Calculated properties

Calculations on CHC on the Si-terminated (111) surface of CoSi2 with rev-vdW-DF2 yield a shortest C–Si bond length between adsorbate and surface of 1.79 Å, a shortest C–Co bond length between adsorbate and surface of 1.95 Å, an intra-adsorbate C–C bond length of 1.34 Å and a C–H bond length in the adsorbate of 1.10 Å. Calculations on SiH3Me adsorbed on bare Cu(111) (molecularly adsorbed at 1.14 per nm²) with r2SCAN+rVV10 yield a Bader charge on the adsorbate (net, positive for electron loss) of -0.05 e and a change in work function on adsorption (ΔΦ) of -0.60 eV. Calculations on regular Al-O bond near the a-Al2O3/a-SiO2 interface (0.6 Å into the amorphous Al2O3 from interface 1, total charge 0, reaction: Al-O + H2O → Al-OH + H-O) with HSE06 (remark: one path at one site in one model; the bonds that change differ from those named; an end point may not be fully relaxed; the path dips below its end; not checked against measurements) yield a final-state energy, EFS, with the bare neutral site and H2O in the gas phase as the energy zero of -0.09 eV. With DD-RSH-CAM, we obtain for the point defect Cu_i in 2H-MoTe2 (remark: a lower state may be missing; this method missed its lab check) a max. stable charge state q of 1 e and a lowest value of q among the stable charge states of 0.00 e. With RPBE ΔSCF on r2SCAN+rVV10 geometries, we obtain for a surface Ni atom (bonded to 6 Al and 4 Ni, and to C of the adsorbate; level with the adsorbate-free surface's top heavy atom) beside reacted Cr(CO)6 (split into C5CrO5 (on Al and Ni) and CO (on Ni)) on bare NiAl(110) (coverage 1.08 per nm²) (remark: its lab check passed, but had no case like this; other products may be lower) a Ni 2p3/2 binding energy (referenced to the Fermi level, calibrated to one measured line) of 853.77 eV and a Ni 2p3/2 core-level shift with respect to the substrate line of 0.89 eV. Calculations on the oxidative addition Rh(CH2CHCH2)(CO)2(g) + H2(g) → RhH2(CH2CHCH2)(CO)2(g) with transition-state theory with Eckart tunneling on PW6B95-D3(BJ)//ωB97X-D3(BJ) (remark: the same calculation in ωB97M-V missed its lab check on rates; may be far slower at low pressure) yield a log10 rate constant (cm3 molecule-1 s-1, 100 °C, high-P limit) of -20.6, a log10 rate constant (cm3 molecule-1 s-1, 200 °C, high-P limit) of -18.8, a log10 rate constant (cm3 molecule-1 s-1, 300 °C, high-P limit) of -17.6 and a log10 rate constant (cm3 molecule-1 s-1, 400 °C, high-P limit) of -16.7. With r2SCAN+rVV10, we obtain for the reaction O-[C3H9Si]* + ZrCl4 → O-ZrCl3* + [C3H9Si]Cl at a full inhibitor layer of (dimethylamino)trimethylsilane (bound by SiMe3(NMe2) + H* → SiC3H9* + C2H7N; 2.8 per nm²) on amorphous SiO2 with 4.1 OH per 100 Å² of surface (surface cell area 1.45 nm²) (remark: not checked against measurements; one patch of a glass that a learned potential made; the slab has a lower form) an apparent activation energy relative to the separated reactants of 1.17 eV, an activation energy Ea referenced to the adsorbed state of 1.73 eV, a final-state energy with products adsorbed, relative to reactants at infinite separation of -0.42 eV and a reaction energy to the fully separated products, referenced to the separated reactants of -0.06 eV. Calculations on a Zn atom (bonded to 5 O; 2.74 Å from the defect) at interstitial H (charge +1; as a hydroxyl; nearest metals Ga at 2.5 Å, In at 2.7 Å, Zn at 2.7 Å, In at 2.9 Å and Ga at 2.9 Å) in non-crystalline In–Ga–Zn oxide with [In]:[Ga]:[Zn] = 1:2:1 with r²SCAN (remark: such values missed their lab check; a learned potential made the glass) yield a QCC C_Q for Zn-67 of 19.7 MHz and a quadrupolar asymmetry parameter ηQ of 0.46. Calculations on the etch step (*Si)2(*SiF)SnF + HF(g) → (*Si)(*SiF)SnF2 + *SiH (HF breaking the Sn-Si back bond; Sn in place of the reacting Si atom) on Si(100)(2×1) with two F atoms per dimer (one on each Si) (cell area 1.18 nm²) with rev-vdW-DF2//r2SCAN+rVV10 (remark: r2SCAN+rVV10 missed its lab check on barriers) yield a forward barrier from the adsorbed state of 1.57 eV, an ETS (relative to separated reactants) of 0.97 eV and a reverse barrier height of 0.88 eV. Calculations on Al8Mo3 [C2/m] with r2SCAN + spin-orbit coupling (remark: not checked against measurements; it has a gap in HSE06, so may be no metal) yield a Fermi surface area (both spin channels included) of 0.671 Å⁻², an average Fermi velocity of 2.46 ×10⁵ m/s and an electronic density of states at the Fermi energy, N(EF) of 0.0329 states/(eV atom). With CCSD(T) with measured sublimation enthalpies and rev-vdW-DF2's formation energy of the solid, we obtain for the reaction Ti(CH3)Cl3(g) + 13/2 [AlH(CH3)2]2(g) → Al3Ti(s) + 7 Al(CH3)3(g) + 3 Al(CH3)2Cl(g) + 13/2 H2(g) a ΔHr at 298 K of 2.00 eV. With LDA, we obtain for a bilayer of MoSSe (Se-Mo-S from the bottom) on MoSe2 sliding from AbA BaB to AbA CbC stacking (stacking listed bottom to top, anions in uppercase, layers strained to a common in-plane lattice constant) (remark: not checked against measurements) a lattice parameter a of 3.211 Å, a change in the electrostatic potential jump, upper minus lower vacuum of 9.7 mV, a half the magnitude of the change in 2D out-of-plane polarization on switching of 0.043 pC/m, a sliding barrier Eb from the AbA BaB state of 39.70 meV per unit cell, an E_barrier/area for interlayer sliding from AbA BaB of 4.445 meV/Å^2 and an energy barrier Eb for sliding away from the AbA CbC registry of 1.68 meV per unit cell.